Calculated properties

With r²SCAN, we obtain for NdZnPO (#166) (at T = 300 K) a heat-carrier mean free path (median) of 88 nm, a thermal-conductivity-weighted median phonon group velocity of 2.8 km s⁻¹ and a median phonon lifetime (heat-carrying modes) of 28 ps.

With r²SCAN, we obtain for CaTa4O11 (#182) (at T = 300 K) a heat-carrier mean free path (median) of 20 nm, a thermal-conductivity-weighted median phonon group velocity of 2.8 km s⁻¹ and a median phonon lifetime (heat-carrying modes) of 5.9 ps.

Calculations on M'-type TbTaO4 (at T = 600 K) with r²SCAN yield a heat-carrier mean free path (median) of 12 nm, a thermal-conductivity-weighted median phonon group velocity of 2.8 km s⁻¹ and a median phonon lifetime (heat-carrying modes) of 4.2 ps.

Calculations on EuAl2Se4 (Cccm) (at 600 K) with r2SCAN+rVV10 yield a heat-carrier mean free path (median) of 8.2 nm, a thermal-conductivity-weighted median phonon group velocity of 1.9 km s⁻¹ and a median phonon lifetime (heat-carrying modes) of 4.3 ps.

Calculations on Hf2Pt2InBi (#122) (at T = 600 K) with r²SCAN yield a heat-carrier mean free path (median) of 35 nm, a thermal-conductivity-weighted median phonon group velocity of 2.0 km s⁻¹ and a median phonon lifetime (heat-carrying modes) of 14 ps.

Calculations on MgHgSn2As4 (#82) (at T = 600 K) with r2SCAN+rVV10 yield a heat-carrier mean free path (median) of 25 nm, a thermal-conductivity-weighted median phonon group velocity of 1.6 km s⁻¹ and a median phonon lifetime (heat-carrying modes) of 17 ps.

With r2SCAN+U, we obtain for Ni2Si(P2O7)2 (#15) (at T = 600 K) a heat-carrier mean free path (median) of 5.4 nm, a thermal-conductivity-weighted median phonon group velocity of 2.9 km s⁻¹ and a median phonon lifetime (heat-carrying modes) of 2.0 ps.

Calculations on alpha-AgSbS2 (#15) (at T = 300 K) with r²SCAN yield a heat-carrier mean free path (median) of 21 nm, a thermal-conductivity-weighted median phonon group velocity of 1.3 km s⁻¹ and a median phonon lifetime (heat-carrying modes) of 14 ps.

Calculations on SrMg3(P2O7)2 (#14) (at T = 600 K) with r²SCAN yield a heat-carrier mean free path (median) of 15 nm, a thermal-conductivity-weighted median phonon group velocity of 3.5 km s⁻¹ and a median phonon lifetime (heat-carrying modes) of 3.2 ps.

Calculations on MgScInS4 (#74) (at T = 300 K) with r²SCAN yield a heat-carrier mean free path (median) of 140 nm, a thermal-conductivity-weighted median phonon group velocity of 3.1 km s⁻¹ and a median phonon lifetime (heat-carrying modes) of 39 ps.

Calculations on Sr3ErRhO6 (#167) (at T = 600 K) with r²SCAN yield a heat-carrier mean free path (median) of 14 nm, a thermal-conductivity-weighted median phonon group velocity of 2.9 km s⁻¹ and a median phonon lifetime (heat-carrying modes) of 4.0 ps.

With r²SCAN, we obtain for Gd3MgAlS7 (P63) (at 600 K) a heat-carrier mean free path (median) of 20 nm, a thermal-conductivity-weighted median phonon group velocity of 2.4 km s⁻¹ and a median phonon lifetime (heat-carrying modes) of 7.4 ps.

Calculations on Ca3UO6 (#148) (at T = 600 K) with r²SCAN yield a heat-carrier mean free path (median) of 23 nm, a thermal-conductivity-weighted median phonon group velocity of 2.7 km s⁻¹ and a median phonon lifetime (heat-carrying modes) of 8.4 ps.

With r²SCAN, we obtain for Ba4InTaO8 (#65) (at T = 300 K) a heat-carrier mean free path (median) of 26 nm, a thermal-conductivity-weighted median phonon group velocity of 2.5 km s⁻¹ and a median phonon lifetime (heat-carrying modes) of 10 ps.

Calculations on Tb2Cu(SO4)2(TeO3)2 (#2) (at T = 600 K) with r²SCAN yield a heat-carrier mean free path (median) of 8.7 nm, a thermal-conductivity-weighted median phonon group velocity of 2.4 km s⁻¹ and a median phonon lifetime (heat-carrying modes) of 3.5 ps.

Calculations on La2YScS6 (P21/c) (at 600 K) with r²SCAN yield a heat-carrier mean free path (median) of 10 nm, a thermal-conductivity-weighted median phonon group velocity of 2.2 km s⁻¹ and a median phonon lifetime (heat-carrying modes) of 4.4 ps.